Computed values

Within r²SCAN+SOC, SrAg2SnSe4 (I222) (remark: The undoped crystal's own electrons and holes change the coefficient by 10 μV/K or more up to 10¹⁸ per cm³ at 300 K, up to 10¹⁹ at 600 K and up to 10¹⁹ at 900 K, and the second set's often at heavier doping and lower temperature too. Those values hang on the gap, and on giving electrons and holes the same relaxation time. r2SCAN usually makes a gap too narrow. HSE06 gives these bands a gap of 0.62 eV) is found to have an intrinsic electrical conductivity in the c direction divided by the relaxation time at 300 K of 0.0095 ×10¹⁸ per Ω m s, an intrinsic electrical conductivity in the c direction divided by the relaxation time at 600 K of 0.17 ×10¹⁸ per Ω m s and an intrinsic electrical conductivity in the c direction divided by the relaxation time at 900 K of 0.57 ×10¹⁸ per Ω m s. Within r²SCAN+U, Ni2FeSbO6 (R3, No. 146) (600 K) is found to have a phonon frequency below which 50% of the heat is carried for a grain size of 100 nm of 98 cm-1 and a phonon frequency below which 90% of the heat is carried for a grain size of 100 nm of 223 cm-1. Within r²SCAN+SOC, electrons in CdZnTe2 (Cm, No. 8) is found to have a highest power factor normalised by the relaxation time at 300 K of 1.2 ×10¹⁰ W/(m K² s), a highest power factor normalised by the relaxation time at 600 K of 3.3 ×10¹⁰ W/(m K² s) and a highest power factor normalised by the relaxation time at 900 K of 8.5 ×10¹⁰ W/(m K² s). Within r²SCAN+SOC, YZn3N3 (P6_3/mmc, No. 194) (remark: The undoped crystal's own electrons and holes change the coefficient by 10 μV/K or more up to 10¹⁸ per cm³ at 900 K, and the second set's often at heavier doping and lower temperature too. Those values hang on the gap, and on giving electrons and holes the same relaxation time. r2SCAN usually makes a gap too narrow. HSE06 gives these bands a gap of 1.84 eV) is found to have a ni at 600 K of 3.2e+15 cm^-3 and a ni at 900 K of 1.3e+17 cm^-3. Within HSE06+SOC, holes in Zn2In2S5 (P63mc) is found to have an absolute Seebeck coefficient S(T = 300 K) at doping level N = 1e+18 cm⁻³ of 527 μV/K, an absolute Seebeck coefficient S(T = 300 K) at doping level N = 1e+19 cm⁻³ of 333 μV/K, an absolute Seebeck coefficient S(T = 300 K) at doping level N = 1e+20 cm⁻³ of 162 μV/K and an absolute Seebeck coefficient S(T = 300 K) at doping level N = 1e+21 cm⁻³ of 9 μV/K. TiFeIrAl (F-43m, No. 216) was studied in DFT (r2SCAN), where its highest polar LO phonon frequency equals 368 cm-1. Within r²SCAN+SOC, holes in Mg2SnS4 (Pnma, No. 62) is found to have an absolute Seebeck coefficient S(T = 300 K) at doping level N = 1e+18 cm⁻³ of 641 μV/K, an absolute Seebeck coefficient S(T = 300 K) at doping level N = 1e+19 cm⁻³ of 444 μV/K, an absolute Seebeck coefficient S(T = 300 K) at doping level N = 1e+20 cm⁻³ of 257 μV/K and an absolute Seebeck coefficient S(T = 300 K) at doping level N = 1e+21 cm⁻³ of 93 μV/K. AgInSe2 (R-3m) was studied in r²SCAN+SOC (remark: The undoped crystal's own electrons and holes change the coefficient by 10 μV/K or more up to 10²¹ per cm³ at 300 K, up to 10²¹ at 600 K and up to 10²¹ at 900 K, and the second set's often at heavier doping and lower temperature too. Those values hang on the overlap, and on giving electrons and holes the same relaxation time. r2SCAN can close a real gap. HSE06 gives these bands a gap of 0.15 eV), where its undoped Seebeck coefficient at 300 K equals 33 μV/K, its undoped Seebeck coefficient at 600 K equals 38 μV/K and its undoped Seebeck coefficient at 900 K equals 34 μV/K. Within HSE06+SOC, electrons in Na2PtS2 (Cmc2_1, No. 36) is found to have a highest power factor normalised by the relaxation time at 300 K of 17 ×10¹⁰ W/(m K² s), a highest power factor normalised by the relaxation time at 600 K of 47 ×10¹⁰ W/(m K² s) and a highest power factor normalised by the relaxation time at 900 K of 82 ×10¹⁰ W/(m K² s). Ba3In2O6 (I4/mmm, No. 139) was studied in DFT (r2SCAN), where its pressure coefficient of the highest-frequency mode equals 6.3 cm-1/GPa, its γi of the highest-frequency mode equals 1.12, its γ_min for phonon modes with ω ≥ 50 cm-1 equals 0.45 and its bulk modulus (K) equals 100 GPa. Cs2PdI6 (Fm-3m) was studied in r²SCAN+rVV10, where its rms atomic displacement of cesium per Cartesian direction at 298 K equals 0.173 Å, its rms atomic displacement of palladium per Cartesian direction at 298 K equals 0.126 Å and its rms atomic displacement of iodine per Cartesian direction at 298 K equals 0.168 Å. layered perovskite K2ZnF4 was studied in DFT (r2SCAN) (remark: without LO-TO splitting), where its ω_max(Γ) equals 430 cm-1. Ti2O(PO4)2 (P-1, No. 2) was studied in DFT (r2SCAN), where its clamped-ion dielectric permittivity ε(∞) equals 3.09, its ionic permittivity equals 5.88, its refr. index equals 1.76, its birefringence equals 0.125, its normal-incidence reflectance below the band gap equals 0.076 and its optical polarizability equals 19.5 Å³ per formula unit. SrGa2 (P6/mmm, No. 191) was studied in DFT (r2SCAN), where its (1/ρ)(dρ/dT) at 300 K equals 0.35 % per K, its electrical resistivity at 77 K equals 5.0 uOhm cm, its 8 nm wire resistivity at 300 K along the best of three axes equals 39 uOhm cm, its current-weighted MFP at 300 K equals 8.2 nm, its Drude scattering time τ at 300 K equals 12 fs and its electronic thermal conductivity κe at 300 K estimated using the Wiedemann-Franz law equals 27 W/m·K. Within DFT (r2SCAN), Ca4OCl6 (P6_3mc, No. 186) is found to have an rms atomic displacement of calcium per Cartesian direction at 0 K of 0.056 Å, an rms atomic displacement of oxygen per Cartesian direction at 0 K of 0.058 Å and an rms atomic displacement of chlorine per Cartesian direction at 0 K of 0.060 Å. Within r²SCAN+rVV10, PbC4NH5S2 (P-1, No. 2) is found to have an rms displacement of Pb along the a axis at 298 K of 0.145 Å, an rms displacement of Pb along the b axis at 298 K of 0.166 Å, an rms displacement of Pb along c at 298 K of 0.124 Å, an rms displacement of C along the a axis at 298 K of 0.136 Å, an rms displacement of C along the b axis at 298 K of 0.136 Å and an rms displacement of C along c at 298 K of 0.129 Å. Rb2KHgF6 (P-1, No. 2) was studied in DFT (r2SCAN), where its energy above hull (E_hull) equals 0.0 meV per atom, its cohesive energy of the solid equals 3.15 eV/atom, its crystal density equals 4.53 g/cm^3 and its ΔEf with SOC equals -2.342 eV/atom. Holes in PtS2 (R-3m, No. 166) was studied in HSE06+SOC, where its absolute Seebeck coefficient S(T = 600 K) at doping level N = 1e+18 cm⁻³ equals 760 μV/K, its absolute Seebeck coefficient S(T = 600 K) at doping level N = 1e+19 cm⁻³ equals 562 μV/K, its absolute Seebeck coefficient S(T = 600 K) at doping level N = 1e+20 cm⁻³ equals 364 μV/K and its absolute Seebeck coefficient S(T = 600 K) at doping level N = 1e+21 cm⁻³ equals 176 μV/K. SrMgP3O2N5 (P21/c) (at 300 K) was studied in DFT (r2SCAN), where its frequency below which phonons contribute 50% of κL equals 60 cm-1 and its frequency below which phonons contribute 90% of κL equals 273 cm-1. Ba2MgBiSb (Cmc2_1, No. 36) was studied in r²SCAN+SOC (remark: The undoped crystal's own electrons and holes change the coefficient by 10 μV/K or more up to 10¹⁸ per cm³ at 900 K, and the second set's often at heavier doping and lower temperature too. Those values hang on the gap, and on giving electrons and holes the same relaxation time. r2SCAN usually makes a gap too narrow. HSE06 gives these bands a gap of 0.82 eV), where its undoped Seebeck coefficient at 600 K equals -105 μV/K and its undoped Seebeck coefficient at 900 K equals -97 μV/K. Na2MnCl4 (Pbam, No. 55) was studied in r²SCAN+U (remark: without LO-TO splitting), where its ω_max(Γ) equals 265 cm-1. Within HSE06+SOC, CuGaTeSe (R3m, No. 160) is found to have a ni at 300 K of 1.1e+20 cm^-3, a ni at 600 K of 1.9e+20 cm^-3 and a ni at 900 K of 3e+20 cm^-3. GaZrSbO6 (P42nm) (at 300 K) was studied in DFT (r2SCAN), where its phonon frequency below which 50% of the heat is carried for a grain size of 100 nm equals 106 cm-1 and its phonon frequency below which 90% of the heat is carried for a grain size of 100 nm equals 256 cm-1. Within DFT (r2SCAN), BaMnAsF (P4/nmm, No. 129) (300 K) is found to have a phononic part of the thermal conductivity for heat flow along the crystallographic a axis of 7.2 W/m·K, a lattice thermal conductivity along [010] of 7.2 W/m·K and a lattice thermal conductivity along [001] of 4.2 W/m·K. Within DFT (r2SCAN), CdO (P6_3mc, No. 186) (remark: may be too low, without LO-TO splitting) is found to have a maximum phonon frequency of 473 cm-1. BaSr3Mn4O12 (P-6m2) was studied in r²SCAN+U and HSE06 (remark: signs depend on the cell's orientation), where its piezoelectric constant d22 equals 0.8 pC/N. TmAgSe2 (P2_12_12_1, No. 19) was studied in DFT (r2SCAN), where its average Ag vibrational frequency ωav equals 68 cm-1, its average Tm vibrational frequency ωav equals 95 cm-1 and its average Se vibrational frequency ωav equals 141 cm-1. SmSI (R-3m, No. 166) was studied in r²SCAN+rVV10, where its formation enthalpy equals -2.09 eV/atom. Sr3MgGe2O8 (C2/c, No. 15) (300 K) was studied in DFT (r2SCAN), where its intragrain lattice thermal conductivity along a for a grain size of 100 nm equals 1.4 W/m·K, its κL along b in a single 100 nm grain equals 1.3 W/m·K and its grain-interior phonon thermal conductivity parallel to c at 100 nm grain size equals 1.5 W/m·K. Cs2Al2O(PO4)2 (P-1, No. 2) was studied in DFT (r2SCAN), where its energy above hull (E_hull) equals 0.0 meV per atom, its cohesive energy of the solid equals 5.52 eV/atom and its crystal density equals 3.48 g/cm^3. Experimentally, Cs2Al2O(PO4)2 (triclinic) has a density of 3.502 g/cm³ (single crystal, calculated from X-ray cell). Rb2NaRhF6 (Fm-3m) (at 300 K) was studied in DFT (r2SCAN), where its frequency below which phonons contribute 50% of κL equals 51 cm-1 and its frequency below which phonons contribute 90% of κL equals 104 cm-1. Within r²SCAN+SOC, PbSe2 (Pa-3, No. 205) (remark: The undoped crystal's own electrons and holes change the coefficient by 10 μV/K or more up to 10¹⁸ per cm³ at 300 K, up to 10¹⁹ at 600 K and up to 10¹⁹ at 900 K, and the second set's often at heavier doping and lower temperature too. Those values hang on the gap, and on giving electrons and holes the same relaxation time. r2SCAN usually makes a gap too narrow. HSE06 gives these bands a gap of 0.32 eV) is found to have a ni at 300 K of 1.3e+17 cm^-3, a ni at 600 K of 3e+18 cm^-3 and a ni at 900 K of 1.7e+19 cm^-3.